Simulation summary

* NiPtTi$_2$Si$_2$ (#160): mBEEF formation enthalpy -0.9 eV/atom